With PBE, we obtain for V(Na)^× (site 2 of 3) in Br6GdNa3 (R3) (30 atoms per supercell) a calculated widest DOS gap near the Fermi level EF of 2.107 eV and a calculated energy gap between occupied and unoccupied states of 0.000 eV.